We ran r²SCAN on Al1 Ba4 Zn3 [Pmm2, orthorhombic] and found that its enthalpy of formation is -0.20 eV atom⁻¹. We ran LAK on GeSi4 [I41/amd] (remark: doubtful: it includes the strain energy of another functional's geometry) and found that its enthalpy of formation is 0.02 eV atom⁻¹. We ran SevenNet-l3i5 (machine-learned potential) on ordered Mg0.4Zn0.6Se0.8Te0.2 [R3m, rhombohedral] and found that its enthalpy of formation is -0.82 eV atom⁻¹. We ran PBEsol on Cu1 Ga1 Hg2 S4 [I-4, tetragonal] and found that its enthalpy of formation is -0.41 eV atom⁻¹.